First-principles data

Mo(NH2)(PF3)2* on the Mo/N-terminated β-Mo2N(001) surface
functional: rev-vdW-DF2
remark: this method missed its lab check; some starts fell apart, so it may be short-lived
ΔE_form, energy zero set by solid Mo and HF, PH3, NH3 and H2 gases: -5.67 eV